We ran r²SCAN on a neutral Ga vacancy (4-fold site) in Ba2Pt4Ga3Sb [C222] (30-atom cell, from the pure elements) and found that its E_f is 1.0 eV.

We ran EV93 on substitutional Bi on the Ta site in Zr3TaS8 [R-3m, rhombohedral] (1 in 4) and found that its average DOS within approximately ±0.4 eV of the Fermi level is 0.268 states/eV per atom.

When a neutral Tb vacancy in TbAg2Si2 [I4/mmm, tetragonal] (25-atom cell) is calculated with PBEsol, the average DOS within approximately ±0.4 eV of the Fermi level is 1.286 states/eV per atom, the spin polarization P close to the Fermi level is -78.69 %, the total spin magnetic moment of the cell is 23.53 μ_B and the maximum local spin moment is 5.862 μ_B.

We ran SG4 on Ge substituting for Al (site 1 of 4) in Mg3LaAl8 [P3m1] (12.5% Ge) and found that its average DOS within approximately ±0.4 eV of the Fermi level is 0.451 states/eV per atom.

We ran PBEsol on substitutional Sc on the Hf site in ordered Hf0.5Zr0.5Cr2 [F-43m, cubic] (1 in 4) and found that its average DOS within approximately ±0.4 eV of the Fermi level is 0.857 states/eV per atom.

When a neutral As-on-Ga antisite defect in InGaAl4As6 [P3m1, trigonal] (48-atom cell, from the pure elements) is calculated with LDA, the E_f is 1.8 eV.

We ran r²SCAN on a neutral As vacancy (site 4 of 4) in Ga3PAs2 [Pm, monoclinic] (24-atom cell) and found that its average outward movement of the atoms coordinating the defect site is -0.109 Å and its maximum host-atom displacement Δr_max is 0.453 Å.

When Pb4MgSe5 [I4, tetragonal] is calculated with GLLB-SC, the theoretical bandgap energy is 1.7 eV.

We ran r²SCAN on the ordered Ta3W0.5Mo0.5 (100) surface [I4/mmm, tetragonal] (11.4 Å film) and found that its surface energy is 2.7 J m-2.

When the CoPt3 (10-10) surface [R-3m, rhombohedral] (7.8 Å film) is calculated with PBEsol, the average DOS within approximately ±0.2 eV of the Fermi level is 1.333 states/eV per atom, the spin polarization P close to the Fermi level is -20.47 % and the maximum local spin moment is 2.065 μ_B.

We ran HSE06@PBE on InGa2AlAs4 [Pm] and found that its theoretical widest band gap in the vicinity of the Fermi level is 0.980 eV and its theoretical energy gap between occupied and unoccupied states is 0.980 eV.

When a neutral Ir-on-Ga antisite in Ir2Zn2Ga [P4/mbm] (30-atom cell) is calculated with r²SCAN, the average outward movement of the atoms coordinating the defect site is 0.063 Å and the maximum host-atom displacement Δr_max is 0.503 Å.

We ran SevenNet-0 (machine-learned potential) on Cr12AlGaGe2 [Fm-3, cubic] and found that its polycrystalline transverse sound velocity is 2.580 km/s and its θD from elastic constants is 378.6 K.

We ran HSE06 on substitutional Al on the Hf site in 1T-HfTe2 (1 in 9) (remark: doubtful: it includes the strain energy of another functional's geometry) and found that its substitution energy is 2.3 eV.

When a neutral H interstitial defect in RbLi2InCl6 [R-3, rhombohedral] (30-atom cell, from the pure elements) is calculated with r2SCAN+D3(BJ)-ATM (remark: doubtful: it includes the strain energy of another functional's geometry), the E_f is 2.0 eV.

We ran HSE06 on the TiRh5Zn2 (100) surface [I4/mmm, tetragonal] (7.8 Å film) (remark: doubtful: it includes the strain energy of another functional's geometry) and found that its surface energy is 2.2 J m-2.

We ran OFR2 on a neutral F vacancy in LiTcF6 [Fm-3m] (32-atom cell, from the pure elements) (remark: doubtful: it includes the strain energy of another functional's geometry) and found that its E_f is 3.9 eV.

We ran N12 on substitutional As on the Pd site in cubic PdSe2 (1 in 8) and found that its substitution energy is 1.1 eV.

We ran HSE06 on the CuTiGe (11-20) surface [P63mc, hexagonal] (6.1 Å film) and found that its average DOS within approximately ±0.2 eV of the Fermi level is 0.494 states/eV per atom.

When substitutional Hf on the La site in LaRh2P2 [Cmme, orthorhombic] (1 in 6) is calculated with MACE-MPA-0 (machine-learned potential), the substitution energy is 1.9 eV.

When Au6Cu5 [Immm] is calculated with MACE-MPA-0 (machine-learned potential), the lowest zone-center optical phonon frequency (negative if imaginary) is 50.51 cm^-1.

We ran r²SCAN on a neutral Pb vacancy (site 3 of 4) in Pb7STe6 [C2/m, monoclinic] (42-atom cell, from the pure elements) and found that its E_f is 2.2 eV.

We ran LDA on a neutral Al vacancy (next to 4 As) in Al5As3Se3 [Pm, monoclinic] (33-atom cell, from the pure elements) (remark: doubtful: it includes the strain energy of another functional's geometry) and found that its E_f is 4.4 eV.

We ran r²SCAN on the Zr5Fe4Rh (110) surface [P4/mmm, tetragonal] (8.9 Å film) and found that its theoretical bandgap energy is 0.0 eV.